{"formula": "monoclinic AlAs2In4NSb2", "sg": "Cm", "xc": "DFT (PBEsol)", "remark": "doubtful: the cell and its end members may not have kept one structure", "ΔE_mix vs. Cm In4AlAs3Sb2 and Cm In4AlN3Sb2 [meV/atom]": 74.20}